compound  space group  system  method  energy of substitution [eV]
Ti2ZnSb3  P-4m2, #115  substitutional Cd impurity at the Zn site, site fraction 1/4  GGA-PBEsol  0.6